## single W adatom atop a coherently strained Ru monolayer on W(110)
GGA-PBEsol results
remark: the clean slab's structure differs between functionals; the added element's arrangement is assumed
distance to the nearest Ru atom (at the easiest hop's saddle): 2.35 Å
height above the clean surface's outermost atom (at the easiest hop's saddle): 1.03 Å
Bader charge (at the easiest hop's saddle): 0.42 e
magnitude of its Hirshfeld spin moment (at the easiest hop's saddle): 0.00 μB

## adsorbed Co monomer on a pseudomorphic Ru double layer on Cu(111)
GGA-PBEsol results
remark: the adatom is partly embedded, or the surface buckles under it; probably depends on the cell's size; the added element's arrangement is assumed
distance to the nearest Ru atom (at its lowest site): 2.41 Å
height above the clean surface's outermost atom (at its lowest site): 1.80 Å
Bader charge (at its lowest site): 0.18 e
magnitude of its Hirshfeld spin moment (at its lowest site): 1.79 μB

## single Ni adatom on 3% biaxially tensile-strained Ru(0001)
r²SCAN+rVV10 results
distance to the nearest Ru atom (at the easiest hop's saddle): 2.34 Å
height above the clean surface's outermost atom (at the easiest hop's saddle): 1.76 Å
Bader charge (at the easiest hop's saddle): 0.06 e
magnitude of its Hirshfeld spin moment (at the easiest hop's saddle): 1.10 μB